DFT results

At the r2SCAN meta-GGA level, the (0001) surface of CaPd2Al3 (P6/mmm) (ending in CaPd6Al3 over Ca2Al6) shows a work function of 4.2 eV.

At the r2SCAN meta-GGA level, a NiNb₄S₈(101̄1) slab (P6₃/mmc) (terminated by a half layer of S over Ni, 2 S, 2 S and 4 Nb) shows a work function of 5.6 eV.

At the r2SCAN meta-GGA level, an AgPtTeO₆(110) slab (C2/c) (terminated by PtO (out of PtTeO₂) over a half layer of O, a half layer of O, TeO (out of PtTeO₂) and O) shows a work function of 6.3 eV.

According to r2SCAN meta-GGA, a MnN(100) slab (F4̄3m) (terminated by Mn over N) has a work function of 3.3 eV.